{"compound": "monoclinic Sn₃PtS₇Se", "space_group": "Cm", "system": "Sb substituting for S (SbS) (site 4 of 5), on 1 of 14 sublattice sites", "method": "HSE06", "remark": "doubtful: it includes the strain energy of another functional's geometry", "substitution energy [eV]": 1.68}